DFT results

Q: What does r²SCAN+rVV10 give for AlB2-type TaB2 in P6/mmm?
A: The θD^el is 651.2 K.
When it is measured, the Debye temperature is 545 K.

Q: What does GGA-PBEsol give for Mg₃SSeTe in Imm2, No. 44 (remark: doubtful)?
A: The reciprocal of the direction-averaged inverse hole effective mass is 0.703 m₀.

Q: What does HSE06+D3 give for CB₄Cl₆O in R3m, No. 160 (at 1 GPa) (remark: doubtful)?
A: The reciprocal of the direction-averaged inverse hole effective mass is 3.988 m₀.

Q: What does ωB97X give for Mg₆NAsBi₂ in Fm3̄m, No. 225?
A: The calculated energy band gap is 4.11 eV.